First-principles data

crystal & symmetry & case & method & remark & result & experiment \\
\hline
tetragonal Cu3Ni(110) & P4/mmm, #123 & 3.5 Å film & PET-OMat-S (machine-learned potential) & - & surface formation energy 1.8 J/m2 & - \\
monoclinic Al5InN5P & Cm, #8 & neutral nitrogen-site vacancy (V_N) (site 3 of 5), 36-atom cell, from the pure elements & DFT (r2SCAN) & - & formation enthalpy 4.8 eV & - \\
trigonal CuPt2 & P3m1, #156 & - & hybrid DFT (HSE06) & - & electronic density of states near the Fermi level (within about 0.4 eV) 0.504 states/eV per atom & - \\
rhombohedral O4PuSr & R-3m, #166 & - & DFT-PBEsol & - & average volume per atom 13 Å^3/atom & - \\
hexagonal Mg3Rh2RuSn3 & P-62m, #189 & neutral tin on the magnesium site (Sn_Mg), 27-atom cell & r2SCAN+SOC & - & electronic density of states near the Fermi level (within about 0.4 eV) 0.412 states/eV per atom & - \\
tetragonal Al3Ru2 & I4/mmm, #139 & lithium-on-ruthenium substitution (Li_Ru), 25% Li & DFT (r2SCAN) & - & unit-cell parameter a 3.067 Å; cell parameter along the c axis 14.61 Å; average distance from the dopant site to its 14 nearest neighbors 2.798 Å; lattice volume change on a per-atom basis 1.615 % & - \\
Rb2K2OBr2 & I4/mmm & (001) surface, 8.6 Å film & hybrid DFT (HSE06) & - & mean nearest-neighbor separation 2.888 Å; film thickness measured between the outermost atomic centers 5.278 Å; min. internuclear distance 2.608 Å & - \\
monoclinic SbSc3Se2 & C2/c, #15 & - & DFT (r2SCAN) & - & average volume per atom 22 Å^3/atom & - \\
TiNi8 & I4/mmm & - & SevenNet-0 (machine-learned potential) & - & formation energy -0.2 eV per atom & - \\
CaMo2O6 & C2/m & - & BLYP & - & largest local magnetic moment (spin contribution) 0.806 μB & - \\
tetragonal Ge5Si6Sn & P-4m2, #115 & neutral tin on the germanium site (Sn_Ge) (site 1 of 3), 24-atom cell, from the pure elements & MACE-MPA-0 (machine-learned potential) & - & formation enthalpy 0.5 eV & - \\
orthorhombic Ge2Si4Sn & Imm2, #44 & neutral silicon-site vacancy (V_Si) (site 7 of 8), 28-atom cell, from the pure elements & hybrid DFT (HSE06) & doubtful: it includes the strain energy of another functional's geometry & formation enthalpy 2.7 eV & - \\
cubic KO3Ta & - & - & DFT (r2SCAN) & - & unit-cell parameter a 3.990 Å & a = 3.99 Å (cubic perovskite, 298 K) \\
AgNiSe3 & - & (010)-oriented film, about 12 Å thick (on the ordered crystal's own axes), with Te for the outermost Se & hybrid DFT (HSE06) & - & electronic density of states near the Fermi level (within about 0.2 eV) 0.420 states/eV per atom & - \\
orthorhombic CoNiRu(010) & Pmm2, #25 & 5.3 Å film & vdW-DF-cx & doubtful: it includes the strain energy of another functional's geometry & surface formation energy 3.3 J/m2 & - \\
tetragonal As2Zn(100) & P4_32_12, #96 & 8.0 Å film & DFT (r2SCAN) & - & ionization energy 4.6 eV & - \\